DFT-r2SCAN run on MgZn2TeO6 (C2/c), 600 K finished: wavenumber below which vibrational modes carry 50% of the heat current = 50 cm⁻¹, wavenumber below which vibrational modes carry 90% of the heat current = 185 cm⁻¹
r2SCAN+rVV10 run on Na3Tl3CaI8 (R-3m) finished: root-mean-square displacement of iodine along the c axis at 298 K = 0.171 Å, u_rms,⊥c(I, 298 K) = 0.168 Å